Computed values

At the WC level, kesterite Cu2ZnSnS4 (uniaxial strain ∥ [001]: +2%) shows a calculated smallest direct gap of 0.191 eV.
At the DFT (r2SCAN) level, the potassium zinc fluoride K3Zn2F7 in I4/mmm (+1.6% isotropic strain within the (100) plane) shows a lowest optical phonon at the zone centre (negative if imaginary) of 65.03 cm⁻¹, a mean electronic relative permittivity of 2.151 and a long-wavelength refractive index (mean over directions) of 1.467.
At the DFT (LDA) level, As2 F2 Hf1 O6 in P-3m1 shows a calculated smallest direct gap of 3.798 eV.
According to DFT-PBEsol, intermetallic YAu2In in I4/mmm has a density of states within about 0.4 eV of the Fermi level of 0.393 states/eV per atom and a highest zone-centre vibration of the computed cell of 168.1 cm⁻¹.
According to rSCAN, intermetallic MgLaAg2Zn2 in P-3m1 (remark: doubtful: it includes the strain energy of another functional's geometry) has a formation energy of -0.26 eV/atom.
At the PET-MAD-S 1.6 (machine-learned potential) level, intermetallic Ti4MoPd3 in P4/mmm (remark: without LO-TO splitting) shows a highest zone-center phonon of 288 cm-1.
At the DFT (LDA) level, the cesium silver gold selenide CsAgAu2Se2 in C2/m shows a volume of 28.2 Å³/atom.
At the hybrid DFT (HSE06) level, the cesium actinium selenide CsAcSe2 in P63/mmc shows a calculated smallest direct gap of 3.462 eV.
At the PET-OMAD-S (machine-learned potential) level, intermetallic BaZnSn in P63/mmc shows a formation energy of -0.53 eV/atom.
At the WC level, the sodium platinum selenide Na2PtSe2 in Cmc21 (remark: doubtful: it includes the strain energy of another functional's geometry) shows a formation energy of -0.80 eV/atom.
According to r2SCAN+rVV10, the lead oxide PbO in Pmn21 has a lowest optical phonon at the zone centre (negative if imaginary) of 54.31 cm⁻¹.
At the rVV10 level, GaCl in Cmcm (-0.8% uniaxial strain along [001]) shows a lattice constant a of 3.771 Å, a lattice constant c of 4.746 Å, a density of 3.382 g/cm³, a mean distance to the nearest neighbour of 2.459 Å, a shortest distance from Cl to its first shell of neighbours of 2.459 Å and a longest distance from Cl to its first shell of neighbours of 2.459 Å.
At the DFT (r2SCAN) level, the strontium yttrium silver selenide Sr2YAgSe4 in P2/m shows a lowest optical phonon at the zone centre (negative if imaginary) of 23.13 cm⁻¹, a mean electronic relative permittivity of 6.048 and a long-wavelength refractive index (mean over directions) of 2.459.
According to DFT (r2SCAN), intermetallic Nb2Au3 in Immm has a formation energy of -0.14 eV/atom.
At the hybrid DFT (HSE06) level, 15R-SiC in R3m (+1.6% strain along [11-20], no Poisson relaxation) shows a mean distance to the nearest neighbour of 1.887 Å, a shortest distance from C to its first shell of neighbours of 1.886 Å and a longest distance from C to its first shell of neighbours of 1.899 Å.
According to PET-OMat-S (machine-learned potential), intermetallic Ca2ZnGa in Fm-3m (with the lattice vectors of Ca2AuGa) (remark: without LO-TO splitting) has a highest zone-center phonon of 190 cm-1.
At the DFT-PBEsol level, Zr2HfIn3 in P4/mmm (remark: without LO-TO splitting) shows a highest zone-center phonon of 192 cm-1.
According to PET-MAD-S 1.6 (machine-learned potential), intermetallic Cu2Al3 in P-3m1 (uniaxial strain ∥ [11-20]: +2%) has a lowest optical phonon at the zone centre (negative if imaginary) of 115.2 cm⁻¹.
At the PET-MAD-S 1.6+D3(BJ) (machine-learned potential) level, CsClF6 in R-3m (+1% uniaxial strain along [11-20]) shows a volume of 17.1 Å³/atom.
At the SCAN+rVV10 level, Hf2InN2 in P2/m (remark: doubtful: the cell and its end members may not have kept one structure) shows an energy of mixing from In3N2 and Hf3N2 in the R-3m structure of -196.7 meV/atom.
At the DFT (r2SCAN) level, Br1 I1 Na4 O1 in I4mm (remark: doubtful) shows a hole mass (harmonic mean over directions) of 2.477 m_e.
At the r2SCAN+rVV10 level, the nickel germanide Ni2Ge in P63/mmc (-1% isotropic strain within the (11-20) plane) shows a density of states within about 0.2 eV of the Fermi level of 0.567 states/eV per atom, an energy relative to the unstrained cell of 1.925 meV/atom and a mean in-plane stress, positive in tension of -2.838 GPa.
At the PET-OMAD-S (machine-learned potential) level, the yttrium indium gallium selenide Y4In3GaSe2 in Pm shows a formation energy of -1.02 eV/atom.
According to DFT-PBEsol, intermetallic Ti2PtRe in P4/mmm has a resistivity times mean free path, ρλ (in the basal plane) of 12.04 10⁻¹⁶ Ω m² and a resistivity times mean free path, ρλ (along c) of 8.403 10⁻¹⁶ Ω m².
At the DFT (LDA) level, ordered Hf0.5Zr0.5B in P4/mmm shows a formation energy of -0.40 eV/atom.
At the DFT-PBEsol level, the calcium yttrium indium sulfide CaY2InS in P4/mmm shows a density of 4.458 g/cm³, a mean distance to the nearest neighbour of 2.783 Å, a lattice constant a of 5.143 Å, a lattice constant c of 5.138 Å and a mean distance from the Y site to its 2 nearest neighbours of 2.571 Å.
At the PET-OMat-S (machine-learned potential) level, intermetallic MgPt2In in I4/mmm shows a shear modulus (Hill average) of 51.79 GPa, a Young's modulus (Hill average) of 137.7 GPa, an elastic constant C11 of 184.1 GPa, an elastic constant C12 of 90.05 GPa, an elastic constant C13 of 120.9 GPa and an elastic constant C33 of 189.8 GPa.
At the DFT-PBEsol level, intermetallic TaWNiCu in Pmmm shows a lowest optical phonon at the zone centre (negative if imaginary) of 110.5 cm⁻¹.
At the HSE03 level, Nb2GeC MAX phase in P63/mmc shows a calculated band gap of 0.00 eV. In experiments on Nb2GeC (P63/mmc), the band gap is 0 eV (a metal, no gap).
At the hybrid DFT (HSE06) level, SnSi7 in Pmm2 (on the lattice of GeSi7) shows a calculated band gap of 0.73 eV.
According to DFT-PBEsol, InAlSe2 in P-1 (on the lattice of InAlS2) has a density of states within about 0.2 eV of the Fermi level of 0.049 states/eV per atom.
At the PET-OMat-S (machine-learned potential) level, intermetallic LaRuRh in Imma shows a lowest optical phonon at the zone centre (negative if imaginary) of 69.78 cm⁻¹.